Simulation summary

orthorhombic CoGaSn in Ima2; r²SCAN (remark: doubtful: the cell and its end members may not have kept one structure); enthalpy of mixing ΔH_mix from the I4/mcm end members CoSn2 and CoGa2 92.23 meV per atom